1. NiHgF6 (R-3): PET-OMat-S (machine-learned potential) frequency of the lowest Γ-point optical mode (negative values denote imaginary frequencies) 81.80 1/cm